{"formula": "InGaZnO4 (amorphous, low density, 5.24 g/cm³)", "case": "8 O atoms (those within 4 Å of the defect) at an O vacancy holding one H (charge -1; as H on metal; the missing O was bonded to 2 Ga and 1 Zn; nearest metals Ga at 1.7 Å, Ga at 1.8 Å, Zn at 3.1 Å, Zn at 3.3 Å and In at 3.4 Å)", "xc": "DFT (r2SCAN)", "remark": "not checked against measurements; a learned potential made the glass; metals trap two of the electrons, and in HSE06 such forms are almost never as stable as charge +1; without the cell's charged background, about 0.2 eV higher per unit of positive charge", "mean initial-state O 1s binding-energy shift (relative to the same atoms without the defect) [eV]": 0.07}